DFT results

Within HSE06, a sheet of GeBiSbSe4 is found to have a computed smallest direct gap of 0.670 eV. A 2D sheet of ZrNBr (2L, θ = 180°, Br atop N) was studied in LDA, where its computed smallest direct gap equals 1.969 eV. A sheet of InSe (two layers, turned 180°, Se over a hollow) was studied in HSE06, where its computed smallest direct gap equals 1.808 eV. A 2D sheet of Sb2Se2Te was studied in LDA, where its computed smallest direct gap equals 0.911 eV. A 2D sheet of SnS2 (double layer, interlayer rotation 180°, S over a subsurface S site) was studied in HSE06+D3(BJ), where its computed smallest direct gap equals 2.538 eV. A sheet of SnSe2 was studied in PBE+D3(BJ), where its computed smallest direct gap equals 1.112 eV. Within HSE06, a 2D sheet of MoSeTe (2L, θ = 180°, Se atop Mo) is found to have a computed smallest direct gap of 1.293 eV. Within PBE, a 2D sheet of GeSe (180°-twisted bilayer, Ge-on-Ge stacking) is found to have a computed smallest direct gap of 1.525 eV.